First-principles data

| crystal | space group | case | method | remark | work function φ [eV] |
|---|---|---|---|---|---|
| In2S2Se | - | neutral sulfur vacancy defect in a sheet, simulation box of 35 atoms | r²SCAN | doubtful | 5.2 |
| ditantalum silicide (Ta2Si) | I4/mcm, #140 | (1 0 0) facet, slab thickness = 12.3 Å | PBEsol | - | 4.0 |
| V2NbTa2C5(1 1 0) surface | I4/mmm, #139 | slab thickness = 8.7 Å | optPBE-vdW | - | 4.0 |
| Sc4SiPS2 | I-4m2 | (100) surface, 13.1 Å film | HISS | doubtful | 3.4 |
| Y2RhAl4Ge2 | I4/mmm | (100) surface, 8.3 Å film | r²SCAN | - | 4.0 |
| Sc3Ru2Ni(1 1 0) surface | P4/mmm, #123 | slab thickness = 4.5 Å | vdW-DF-cx | - | 4.0 |
| tricopper silicide (Cu3Si) | - | (0001) slab, about 8 Å thick, with gold in place of the outermost copper | HSE06 | doubtful | 5.1 |
| Sc5Ru4In | P4/mmm | (110) surface, 6.8 Å film | HSE06 | - | 4.2 |
| PtAuBi2 | R-3m | (11-20) surface, 4.0 Å film | PBEsol | - | 4.1 |
| TaTcIrAl(1 1 0) surface | F-43m, #216 | slab thickness = 10.9 Å | PBEsol | - | 4.7 |
| Sc6BiO12(11-20) surface | R-3, #148 | slab thickness = 9.4 Å | HSE06 | - | 6.3 |
| InAl8(0 0 1) surface | I4/mmm, #139 | slab thickness = 4.0 Å | HSE06 | - | 4.5 |